Crystal & Symmetry & Case & Method & Remark & Result \\
\hline
rubidium strontium thorium sulfide (Rb$_{2}$SrThS$_{4}$) & P2/m & Th$_\text{Sr}$ & r²SCAN+rVV10 with HSE06 band edges & further charges may be stable & ZPL for capture of a valence-band hole (initial charge state +1) 2.55 eV; d$_{FC}$ (hole capture, initial charge state +1) 0.47 eV; average vibrational quantum for hole capture by a center of charge +1 27 meV; lower bound on the electron–phonon coupling strength (Huang–Rhys S) for hole capture at defect charge +1 17.1; classical barrier ΔE$_{b}$ for non-radiative hole capture in the +1 charge state 2.30 eV; emission peak energy for radiative hole capture in charge state +1 2.08 eV \\
zinc-blende GaAs & F-43m & O on As's site next to a vacancy of Ga & HSE & v_Ga can rearrange into a lower defect & binding energy E$_{b}$ (Fermi level at the valence band maximum, positive means attraction) 1.32 eV; binding energy E$_{b}$ (Fermi level in the middle of the gap, positive means attraction) 1.99 eV; binding energy E$_{b}$ (neutral pair from neutral constituents, positive means attraction) 2.36 eV \\
TlDySe2 & R-3m & Se vacancy & r²SCAN+rVV10 with HSE06 band edges & further charges may be stable & FWHM at 300 K of the luminescence from electron capture by a centre of charge +1 0.31 eV \\
mercury cadmium sulfide (HgCd$_{2}$S$_{3}$) & Cmc2$_{1}$ & Vac$_\text{Cd}$ & HSE & - & (4+/2+) CTL above the VBM 0.24 eV; (4+/2+) CTL below the CBM 1.37 eV; (2+/0) CTL above the VBM 0.76 eV; (2+/0) CTL below the CBM 0.86 eV; (0/2-) CTL above the VBM 0.94 eV; (0/2-) CTL below the CBM 0.67 eV \\
iron indium oxide (Fe$_{2}$InO$_{4}$) & C2/m & - & r²SCAN+U & - & volume per atom 12.0 Å³ per atom \\
GeSb4S7 & P21/m & interstitial Sb, in the growth that favours it most & r²SCAN+rVV10 with HSE06 band edges & further charges may be stable & E$_{form}$ at the VBM (q = -3) 6.20 eV \\
sodium tantalum oxide (NaTa$_{3}$O$_{8}$) & Ibam & Mn$_\text{Ta}$, crystallographic position 8j, x/a = 0.24, y/b = 0.26, z/c = 0 & HSE & - & (2-/3-) CTL above the VBM 3.34 eV; (2-/3-) CTL below the CBM 0.90 eV \\
cesium rubidium platinum hydride (CsRbPtH$_{2}$) & R3m & Vac$_\text{Pt}$ & r²SCAN+rVV10 with HSE06 band edges & - & zero-phonon line for electron capture in charge state +1 1.87 eV; relaxation energy E$_{rel}$ (electron capture, initial charge +1) 1.26 eV \\
BaNi2S4 & P21/m & (100) surface, ending in Ba over 2 S and, on the other side, ending in S over S and 2 Ni & r²SCAN & - & average surface energy of the two slab faces 0.67 J/m²; position of filled surface states above the valence band edge 0.21 eV; offset of the empty surface band minimum below the bulk CBM 0.14 eV; mean tensile surface stress averaged over in-plane directions 0.4 N/m \\
Sr2Pd & Pnma & (100) surface, ending in Sr over Sr & r²SCAN & - & surface formation energy 0.41 J/m² \\
cesium thulium zinc selenide (CsTmZnSe$_{3}$) & Cmcm & Vac$_\text{Tm}$ & r²SCAN+rVV10 with HSE06 band edges & further charges may be stable & number of unpaired spins in the +1 charge state (4f electrons not counted) 0.00; number of unpaired spins in the -1 charge state (4f electrons not counted) 0.00; number of unpaired spins in the -2 charge state (4f electrons not counted) 1; number of unpaired spins in the -3 charge state (4f electrons not counted) 0.00 \\
magnesium beryllium selenide (MgBeSe$_{2}$) & I-42d & H$_\text{i}$, in the growth limit that most favours this defect & r²SCAN with HSE06 band edges & - & E$_{form}$ at the VBM (q = +1) 0.48 eV; E$_{form}$ at the VBM (q = -1) 3.84 eV \\
rubidium palladium selenide (Rb$_{2}$Pd$_{3}$Se$_{4}$) & Fddd & (001)-oriented surface, outermost layer Rb, subsurface 2 Se & r²SCAN+rVV10 & - & displacement of surface rubidium atoms away from the middle of the slab 0.04 Å \\
Sc$_{7}$CBr$_{12}$ & R3 & Vac$_\text{Sc}^{0}$, 3a site (0, 0, 0), Sc-rich conditions & r²SCAN+rVV10 & - & ΔE$_{f}$ without atomic relaxation 1.52 eV; ΔM$_{net}$ 1 μ_B \\
Zn0.25Mg0.75GeAs2 & I-42d & random alloy & r²SCAN & - & volume per atom 24.1 Å³ per atom \\
indium fluoride (In$_{2}$F$_{3}$) & C2/m & (20-1)-oriented surface, outermost layer F, subsurface In, from the bulk band edges & HSE & - & electron affinity χ 3.48 eV \\
HfCu$_{2}$Te$_{2}$Se & C2/m & Nb$_\text{Hf}$ & r²SCAN with HSE06 band edges & - & unpaired electron count at charge +1 0.00; unpaired electron count at charge 0 1; unpaired electron count at charge -1 2 \\
Li$_{2}$GeO$_{3}$ (lithium metagermanate) & Cmc2$_{1}$ & N$_\text{O}$, 4a site at (0, 0.37, 0.86) & r²SCAN with HSE06 band edges & further charges may be stable & unpaired electron count at charge 0 1; unpaired electron count at charge -1 0.00 \\
C15 Ni$_{2}$Zr(100) & - & outermost layer a half-occupied layer of Zr, subsurface 2 Ni & r²SCAN & - & displacement of surface zirconium atoms away from the middle of the slab -0.39 Å \\
HfSiO4 & I41/amd & P on Si's site next to Ti on Hf's site & HSE & P_Si–Ti_Hf(-5) may not be converged; shallow levels aren't counted & lowest stable charge state -5 e \\
Ga2ZrI6 & R-3 & - & r²SCAN+rVV10 & - & ΔH$_{f}$ -0.74 eV/atom \\
barium zirconium oxide (Ba$_{4}$Zr$_{3}$O$_{10}$) & I4/mmm & Vac$_\text{Ba}^{0}$, in the barium-rich limit, 4e position at fractional coordinates 0, 0, 0.3 & r²SCAN & - & ΔM$_{net}$ 0.0 μ_B \\
lanthanum nickel silicide (LaNi$_{4}$Si) & Cmmm & (010)-oriented surface, outermost layer a half-occupied layer of LaSi, subsurface Ni & r²SCAN & - & displacement of surface lanthanum atoms away from the middle of the slab -0.21 Å; displacement of surface silicon atoms away from the middle of the slab -0.29 Å \\
δ-Y2S3 & P21/m & (001) surface, ending in S over Y, from the bulk band edges & HSE & - & electron affinity χ 3.43 eV \\